{"formula": "fluorinated monoclinic HfO2(-111), with 18.3 F per nm²", "case": "C atom (bonded to H and 2 O) of intact adsorbed HCOOH, coverage 0.76 per nm²", "xc": "HSE06 ΔSCF on r2SCAN+rVV10 geometries", "remark": "not checked against measurements; the surface is metastable, as it has a lower form; a bond of the surface opens; less sure, as electrons probably drifted into a level that the hole pulls down", "C 1s core-level shift relative to C bonded to H and 2 O in gas-phase HCOOH [eV]": 0.91}
{"formula": "HfO2:Al (Pca2₁, 12.5% cation-site substitution, 3.12% of O sites vacant for charge balance)", "case": "(111) film at 0% biaxial strain, one quasi-random Hf28Al4O62 cell", "xc": "r2SCAN+rVV10", "remark": "not checked against measurements; a more distorted form of the stress-free polar phase is lower", "theoretical band gap (counting any defect levels) [eV]": 4.35}